Calculated properties

formula & space group & system & theory & result \\
\hline
Ca3YNP2 & No. 71 & - & r2SCAN & mean electron effective mass 0.29 m_e \\
Au12Zn3Cu & Im-3m & -1.2% biaxial strain in the (001) plane & r2SCAN & energy relative to the unstrained cell 1.538 meV/atom; mean in-plane stress, positive in tension -0.820 GPa \\
Rh3NiAl6 & No. 38 & at 12 GPa & r2SCAN+rVV10 & density of states within about 0.2 eV of the Fermi level 0.410 states/eV per atom \\
ZrVSb & No. 139 & - & MS0 & calculated band gap 0.00 eV \\